Simulation summary

| crystal | symmetry | case | method | remark | result |
|---|---|---|---|---|---|
| AgInHfS3 | Cmcm, orthorhombic | - | PBEsol | - | E_form -0.9 eV per atom |
| CdZn4Te5 | Cm | (010) surface, 4.3 Å film | sX-LDA | - | ionisation energy 6.0 eV |
| NbRh8 | I4/mmm, tetragonal | (110) surface plane, d_slab = 11.4 Å | SevenNet-l3i5 (machine-learned potential) | - | specific surface energy 1.8 J/m² |
| Cu2BiF8 | C2/m, monoclinic | - | rev-vdW-DF2 | - | electronic DOS in a window of about ±0.4 eV centered on the Fermi energy 0.262 states/eV per atom; spin polarization near the Fermi level -26.69 %; largest local spin magnetic moment μ_spin 0.810 μB |
| Hf3ZrS6Se2 | P3m1 | neutral Zr-on-Hf antisite (site 3 of 3), 36-atom cell, from the pure elements | r²SCAN+rVV10 | doubtful: it includes the strain energy of another functional's geometry | defect formation energy 0.0 eV |
| Nb2Mo | I4/mmm, tetragonal | (001) surface plane, d_slab = 19.4 Å | PBEsol | - | electronic DOS in a window of about ±0.2 eV centered on the Fermi energy 1.018 states/eV per atom |
| RbCuH2 | Fd-3m, cubic | - | PBEsol | - | computed electronic band gap 2.1 eV |
| Fe4Pt4Ni5 | P-1, triclinic | - | LDA | - | electronic DOS in a window of about ±0.4 eV centered on the Fermi energy 0.958 states/eV per atom; spin polarization near the Fermi level -50.11 %; largest local spin magnetic moment μ_spin 2.873 μB |
| Sr4Au2N | I4/mmm | (100) surface, 5.1 Å film | HSE06 | - | computed electronic band gap 0.0 eV |
| Nb8Au | I4/mmm, tetragonal | (101) surface plane, d_slab = 12.7 Å | r2SCAN | - | work function Φ 3.6 eV |
| Mn4AlSnC2 | P-6m2, hexagonal | (11-20) surface plane, d_slab = 5.9 Å | HISS | not the ground state; doubtful | work function Φ 4.3 eV |
| Ru5Co | R32, rhombohedral | (10-10) surface plane, d_slab = 4.0 Å | PBEsol | - | electronic DOS in a window of about ±0.2 eV centered on the Fermi energy 1.469 states/eV per atom; spin polarization near the Fermi level 4.49 %; largest local spin magnetic moment μ_spin 1.292 μB |